zinc-blende GaAs (F-43m), Be on Ga's site next to Zn on Ga's site by HSE06 -> pairing energy (positive means attraction) for Fermi level at the valence band maximum -0.29 eV, pairing energy (positive means attraction) for Fermi level in the middle of the gap -0.29 eV, pairing energy (positive means attraction) for Fermi level at the conduction band minimum -0.29 eV, pairing energy (positive means attraction) for neutral defects -0.29 eV
SrCuTeF (P4/nmm), fluorine antisite on the tellurium site (F_Te) by r2SCAN with HSE06 band edges -> E(1+/1-) - E_VBM 0.80 eV, E_CBM - E(1+/1-) 1.75 eV, E(1-/2-) - E_VBM 2.33 eV, E_CBM - E(1-/2-) 0.22 eV, E(2-/3-) - E_VBM 2.46 eV, E_CBM - E(2-/3-) 0.08 eV
SrHf4(AsO4)6 (R-3), (10-14) surface plane, terminated by O over Hf2O2, from the bulk band edges by r2SCAN -> ionization potential 7.89 eV
Bi4O3(BO3)2 (P2_1/c) by r2SCAN -> calculated bandgap energy 3.28 eV [measured: band gap = 3.02 eV]
L1₂-ordered Pt3Ag, dilute W impurity by r2SCAN (remark: it replaces Ag; with a chemical potential of -0.16 eV for the replaced atom) -> E_sol relative to the pure solute element -1.91 eV
AuCrS2 (R-3m), (10-11) surface plane, terminated by half a layer of Cr over S by r2SCAN -> energy separation of unfilled surface states below the conduction-band bottom 0.71 eV, isotropic part of the surface stress tensor (positive for tension) -0.1 N/m
orthorhombic-I hafnium oxide, (010) surface plane, terminated by O over Hf, O and O, from the bulk band edges by r2SCAN -> conduction band minimum below the vacuum level 3.06 eV [measured: HfO2 (phase not stated): electron affinity = 2.5 eV]
AgAl3As2Se2 (P-4m2) by r2SCAN -> calculated bandgap energy 1.66 eV